DD-RSH-CAM run on 2H-WSe2 (space group P63/mmc), Fe on W's site (remark: this charge state isn't settled) finished: Fe–Se nearest-neighbour bond length for charge -4 = 2.53 Å, Δr(Fe) from the lattice site, q = -4 = 0.01 Å